We ran r²SCAN+rVV10 on the etch step (*O)2Si(CH3)2 + HF(g) + HF(g) → (*O)SiF(CH3)2 + *OH + HF(g) (HF breaking the Si-O back bond, with a second HF as the proton's relay) on amorphous SiO2 with 4.1 Si-CH3 per nm² (at the Si that starts bonded to O at 1.64, O at 1.65, C at 1.84 and C at 1.85 Å, whose 1.65 Å bond breaks, 1.45 nm² cell) (remark: not checked against measurements; one patch of a glass that a learned potential made; one site of one small amorphous model) and found that its simultaneous adsorption energy of both reactant molecules (below zero when bound) is -0.96 eV and its ΔE_rxn (separated reactants → separated products, best site found) is -1.26 eV.
When chd adsorbed on Rh(111) (chd: 1,3-cyclohexadiene) is calculated with optB88-vdW//rev-vdW-DF2 (remark: the same calculation in rev-vdW-DF2 missed its lab check), the binding energy to the surface (negative if bound) is -2.30 eV and the formation energy referenced to gas-phase CH₄ and H₂ is 4.20 eV.
When S_Ge at the ISF on the (111) plane in germanium (Ge) (Fd3̄m) (charge 0) is calculated with r²SCAN (VASP) (remark: not checked against measurements; the reference site may not be converged; a lower structure may be missing), the segregation energy at the site closest to the fault plane (negative = bound) is -0.278 eV and the change in fault energy per 1% of sites, estimated for a dilute random solid solution is -14.3 mJ/m².
When the gas-phase reaction SiH3Br → SiH3 + Br is calculated with r²SCAN+rVV10//PBE0-D3(BJ) (remark: not checked against measurements), the ΔrH(298 K) is 375.8 kJ/mol.
When Mo-vacancy-assisted migration of Mo-site Ru in molybdenum (Mo) (path: the lowest for long-range travel) is calculated with RPBE, the migration barrier is 1.16 eV.
When the reaction O(surface) + 2 HBr(g) → 2 Br(surface) + H2O(g) on initially bare bixbyite In2O3(111), after replacing 3.4 O per nm² by 2 Br each (1.78 nm² cell) is calculated with RPBE//r²SCAN+rVV10 (remark: not checked against measurements; a rebuilt layer, which a real surface needn't reach), the ΔEr averaged over coverage from 0 to this value is -1.69 eV and the mean energy of reaction for raising the coverage from 1.7 per nm² to this value is -1.09 eV.
When gaseous Ni(NH2)2⁻ (doublet, anion of: diamidonickel) is calculated with ωB97X-D3(BJ) (remark: a structure keeps a stray imaginary mode), the ZPE correction is 1.262 eV and the highest vibrational frequency in the harmonic approximation is 3629 cm-1.
We ran harmonic transition-state theory on RPBE//rev-vdW-DF2 on SiCl₃N(C(CH₃)(NCH(CH₃)₂))(CH(CH₃)₂)* → SiCl₂N(C(CH₃)(NCH(CH₃)₂))(CH(CH₃)₂)* + Cl* on Si-terminated CoSi₂(111) and found that its log10 of the site-normalized backward rate constant in s⁻¹ at unit coverages, 300 °C is -4.1 and its log10 of the reactive uptake coefficient per gas-surface collision at T = 300 °C is -27.3.
When an O atom (bonded to 2 In and 2 Ga; 3.09 Å from the defect) at an O vacancy holding two H (charge 0; as two H on metals; the missing O was bonded to 1 In, 1 Ga and 2 Zn; nearest metals Zn at 1.7 Å, Ga at 1.9 Å, Zn at 2.3 Å, In at 2.4 Å and Zn at 3.5 Å) in a-InGaZnO (In:Ga:Zn = 1:3:2) is calculated with r2SCAN meta-GGA (remark: not checked against measurements; a learned potential made the glass; with the core hole its sign may differ), the O 1s binding energy shift in the initial-state approximation, relative to the O mean in the pristine film is 0.53 eV and the initial-state contribution to the O 1s binding energy shift, referenced to the same atom with no defect present is 0.06 eV.
We ran r²SCAN+rVV10 + harmonic transition-state theory on rescaled r²SCAN geometries and vibrations on Oᵢ migration in Ru₂Al₃ (I4/mmm) (in the fastest direction, within the (001) plane, under 1 bar of O2, as if the solution stayed dilute and no compound formed) (remark: not checked against measurements; beyond the dilute limit, so only a formal value) and found that its base-10 logarithm of the permeability in atoms per meter per second at 100 °C is 30.2, its base-10 logarithm of the permeability in atoms per meter per second at 400 °C is 24.7 and its base-10 logarithm of the permeability in atoms per meter per second at 800 °C is 22.2.
We ran PBE0-D3(BJ)/SMD//B3LYP-D4 with 12 explicit outer waters on the reaction of [Ge(OH)₄] with C₂H₆O₂ in water to give [Ge(C₂H₅O₂)(OH)₃] and H₂O (ligand, in any protonation state: ethylene glycol) (remark: not checked against measurements, and ωB97M-V/SMD's mean absolute error on binding constants is 1.8 log units) and found that its base-10 logarithm of the equilibrium constant at 25 °C is -0.1.
We ran DFT-LDA on rutile-structured TiO₂ with 2 aluminum substituted for titanium and 1 missing oxygen atom per 8 formula units (lowest arrangement found, (110) film at 0% biaxial strain, space group Cm) (remark: not checked against measurements) and found that its strain energy with respect to the stress-free structure is 0.0 meV per formula unit and its avg. in-plane stress (tensile +, compressive −) is 0.0 GPa.
We ran DFT-LDA on the ferroelectric orthorhombic phase of HfO₂ with 25% Zr on cation sites, the dopants filling neighbouring cation layers perpendicular to [010] one after another (stress-free, Hf24Zr8O64 cell, uniform polarization reversal through the tetragonal structure) (remark: not checked against measurements) and found that its activation barrier for ferroelectric switching is 67.7 meV per formula unit, its reaction energy of polarization switching, E_final − E_initial, without dopant rearrangement is -0.1 meV per formula unit and its switched charge density along c divided by two (Ps) is 56.8 μC cm⁻².
We ran transition-state theory on optB88-vdW//r²SCAN+rVV10 on the reaction Ru(EtCp)2 → C14H17Ru* + H* (by C-H scission; Ru(EtCp)2 = bis(ethylcyclopentadienyl)ruthenium) at a full inhibitor layer of butanethiol (bound by BuSH + OH* → C4H9S* + H2O; 5.7 per nm²) on Co native oxide surface model: wurtzite CoO(0001), 5.7 OH/nm², all bridging (1.40 nm² cell, gas at 10 Pa) (remark: not checked against measurements; from a constrained structure, not a true saddle; this method nearly closes the oxide's gap; with estimated vibrations) and found that its Arrhenius activation energy of the surface reaction starting from the adsorbed state at 250 °C is 6.63 eV, its log10(k/s⁻¹) from the adsorbed state at 250 °C is -50.7 and its log10 of the reaction probability per surface collision at 250 °C is -63.4.
We ran r²SCAN+rVV10 on polar orthorhombic (Pca21) Hf0.5Zr0.5O2 with Mg on 3.12% of the cation sites and compensating vacancies on 1.56% of the O sites ((111) film at 0% biaxial strain, one quasi-random Zr16Hf15MgO63 cell, uniform polarization reversal with oxygen crossing the cation planes, through Pbcm) (remark: not checked against measurements) and found that its activation barrier for ferroelectric switching is 146.0 meV per formula unit, its reaction energy of polarization switching, E_final − E_initial, without dopant rearrangement is 0.7 meV per formula unit, its switched charge density along c divided by two (Ps) is 66.3 μC cm⁻² and its Ps along the film normal is 38.7 μC cm⁻².
When gaseous TeOCl (name: chlorooxotellurium) is calculated with B2GP-PLYP-D3(BJ)//ωB97X-D3(BJ) (remark: not checked against measurements; a ground state's spin is unsure), the VDE (anion) is 2.37 eV.
When the Σ3 (112)[1-10] symmetric tilt grain boundary in rock-salt TiC is calculated with DFT (PBEsol) (remark: not checked against measurements), the grain boundary energy per unit area is 1.749 J m-2.
We ran harmonic transition-state theory on r²SCAN+rVV10//rev-vdW-DF2 on the surface step H₂O* + Br* ⟶ HBr* + OH* on tetragonal MoSi₂(112) terminated by Si (remark: the same calculation in rev-vdW-DF2 missed its lab check on barriers; a lower minimum lies just before the saddle) and found that its log10 of the forward rate constant in site⁻¹ s⁻¹ at 200 °C and unit coverages is 9.5, its log10 of the forward rate constant in site⁻¹ s⁻¹ at 300 °C and unit coverages is 9.8 and its log10 of the forward rate constant in site⁻¹ s⁻¹ at 400 °C and unit coverages is 10.1.
We ran ωB97M-V//ωB97X-D3(BJ) on the gas-phase dissociative ionization e⁻ + SnEt3Cl → SnEt3 + Cl⁺ + 2 e⁻ (remark: not checked against measurements) and found that its thermochemical threshold Eth(0 K) is 17.29 eV.
When an ordered monolayer of the phosphonic acid C4H11O3P (R-PO(OH)2 → RPO3* + H2, R = butyl) on pristine (110) facet of W (3.54 molecules per nm², 1 per cell) is calculated with rev-vdW-DF2 (remark: this kind of calculation missed its lab check; such changes were mostly too negative), the work function shift relative to the uncoated surface is -1.56 eV.
We ran r2SCAN meta-GGA on charge-compensated Y/Ga co-doped polar orthorhombic Hf₀.₅Zr₀.₅O₂ (Pca2_1) with Y on 6.25% and Ga on 6.25% of cation sites and vacancies on 3.12% of O sites (stress-free, one quasi-random Hf14Zr14Y2Ga2O62 cell, uniform polarization reversal with the polar and spacer layers swapping roles) (remark: not checked against measurements) and found that its reaction energy of polarization switching, E_final − E_initial, without dopant rearrangement is 39.5 meV per formula unit and its switched charge density along c divided by two (Ps) is 36.9 μC cm⁻².
When an O atom (bonded to 1 H at 0.99 Å, 1 Ga at 1.96 Å and 1 Zn at 2.21 Å; bonded to the added H; 4.0 Å into the amorphous InGa3Zn2O8 from the interface) at W on Ga's site with added H (charge +3; spin moment 1 μB; 2.7 Å into the amorphous InGa3Zn2O8 from the interface) in a stack of amorphous Al2O3 on amorphous InGa3Zn2O8 is calculated with HSE06 ΔSCF (remark: atoms' shifts narrowly missed their lab check; one small model of the interface; the mean of any spin-split line; includes a wider rearrangement of the stack; a lower structure may be missing), the core-level shift (CLS) of O 1s from its mean binding energy inside the pristine (defect-free) amorphous InGa₃Zn₂O₈ is 1.78 eV.
When an O atom (bonded to 3 In and 1 Ga; 3.72 Å from the defect) at interstitial H (charge -1; as a hydroxyl; nearest metals In at 2.6 Å, Ga at 2.6 Å, Ga at 2.8 Å, In at 2.8 Å and In at 3.1 Å) in a-InGaZnO (In:Ga:Zn = 10:1:1) is calculated with LAK on r²SCAN geometries (remark: such values missed their lab check; a learned potential made the glass; it may ionize in a larger cell; metals trap two of the electrons, and in HSE06 such forms are almost never as stable as charge +1; includes a lasting rearrangement of the glass), the electric quadrupole coupling constant C_Q of the O-17 nucleus is 2.13 MHz.
When substitutional H on the N site (H_N) in gallium(III) nitride (GaN) (neutral, H relaxed off the site, like an interstitial beside a vacancy, averaged over directions) is calculated with r²SCAN + T-matrix and Boltzmann transport (remark: this method missed its lab check; rough, as it's largely extrapolated to long waves), the lattice thermal conductivity at 300 K for a defect concentration of 1 × 10²¹ cm⁻³ is 23.9 W m⁻¹ K⁻¹.